With r²SCAN+D3(BJ), we obtain for OsCl₂F₆ (R3̄) an E_f of -1.4 eV atom⁻¹.